PET-OMat-S (machine-learned potential) gives V2Ni (Fmmm) (-1% biaxial strain in the (010) plane) a lowest ω_opt(Γ) (< 0 if imaginary) of 128.6 1/cm.